[r2SCAN] K₂AcReN₄ (I4̄): average electron effective mass = 0.86 m0
[r²SCAN+rVV10] CH₇CuN₉ (C2/c): average electron effective mass = 27.00 m0
[r²SCAN+U] hexagonal LuFeO₃ (P6₃cm): average electron effective mass = 6.80 m0
[r²SCAN+rVV10] Cr₂Se₉ (C2/c): average electron effective mass = 3.40 m0
[r²SCAN+rVV10] tungsten dioxydibromide (WO₂Br₂) (Cc): average electron effective mass = 0.62 m0
[r2SCAN] LuIn(BO3)2 (R-3): average electron effective mass = 0.57 m0
[r²SCAN+rVV10] C₆H₁₆GaNO (P2₁): average electron effective mass = 1.50 m0
[r2SCAN] MgGe2Se3 (Immm): average electron effective mass = 0.15 m0
[r2SCAN] NaAg₂Bi₃S₆ (C2/m): average electron effective mass = 0.28 m0
[r2SCAN] RbBS₃ (P2₁/c): average electron effective mass = 2.60 m0
[r2SCAN] RaSi₆ON₈ (Imm2): average electron effective mass = 0.96 m0
[r²SCAN+rVV10] K₂BaPbBi₂ (Pmc2₁): average electron effective mass = 0.47 m0
[r²SCAN+U] Cr₂GeO₄F₂ (Pnma): average electron effective mass = 3.50 m0
[r2SCAN] BaYAgF6 (P-31c): average electron effective mass = 0.65 m0
[r2SCAN] LiThAsO (P4/nmm): average electron effective mass = 0.42 m0
[r²SCAN+U+rVV10] Co₂(SeO₃)Cl₂ (P2₁/m): average electron effective mass = 19.00 m0
[r²SCAN+rVV10] TlTaBr₆ (C2/c): average electron effective mass = 1.50 m0
[r²SCAN+rVV10] HgSb₂S₄ (C2/m): average electron effective mass = 0.40 m0
[r²SCAN+rVV10] ReH₂Br₆ (P2₁/c): average electron effective mass = 9.50 m0
[r2SCAN] walstromite (BaCa₂Si₃O₉): average electron effective mass = 0.46 m0
[r²SCAN+rVV10] AuTcBr₆ (C2/m): average electron effective mass = 1.60 m0
[r2SCAN] CsLiCdF4 (P21/m): average electron effective mass = 0.59 m0
[r²SCAN+rVV10] Ge₃TeSe₂ (P2₁/m): average electron effective mass = 0.24 m0
[r2SCAN] spinel zinc thiochromite (Fd3̄m): average electron effective mass = 0.34 m0